DFT results

Compound, Case, Functional, Remark, Specific surface energy (mean of both faces) [J/m²], Energy above the bulk monoclinic (P21/c) polymorph [meV per cation], abs(E_vac(top face) − E_vac(bottom face)) [eV]
a free-standing (100) film of 2 cation layers cut from monoclinic (P21/c) Hf0.5Zr0.5O2, "Hf and Zr in alternate planes, bare", r2SCAN+rVV10, not checked against measurements, 1.92, 1641.1, 0.00